Simulation summary

Calculations on a (11-20) slab of NbLa2MgO6 [R-3] (11.4 Å thick film) with SG4 (remark: doubtful: it includes the strain energy of another functional's geometry) yield an E_surf of 0.90 J/m^2.

With r²SCAN+D4, we obtain for a (0 1 0) slab of ordered In0.6Al0.4P [Cm] (6.1 Å thick film) an E_surf of 0.98 J/m^2.

With r²SCAN+SOC, we obtain for a (10-10) slab of Zn2RuZr3 [P-3m1] (12.0 Å thick film) (remark: doubtful: it includes the strain energy of another functional's geometry) an E_surf of 1.78 J/m^2.

Calculations on the (110) surface of MgY3Pd2CuAl2 [Amm2] (5.7 Å film) with DFT-HSE06 (remark: doubtful: it includes the strain energy of another functional's geometry) yield an E_surf of 1.38 J/m^2.

Calculations on the (110) surface of MgYHgTl [F-43m] (15.3 Å film) with DFT-r2SCAN (remark: doubtful: it includes the strain energy of another functional's geometry) yield an E_surf of 0.68 J/m^2.

With SevenNet-0 (machine-learned potential), we obtain for a (1 0 0) slab of Sn6Cu4AuCo [C2/m] (18.7 Å thick film) an E_surf of 0.76 J/m^2.

With r²SCAN+SOC, we obtain for a (1 0 0) slab of Pt2ZrSi2 [P4/nmm] (7.8 Å thick film) (remark: doubtful: it includes the strain energy of another functional's geometry) an E_surf of 1.79 J/m^2.

With DFT-PBEsol, we obtain for a (11-20) slab of CdMgSeTe [R3m] (4.4 Å thick film) an E_surf of 0.30 J/m^2.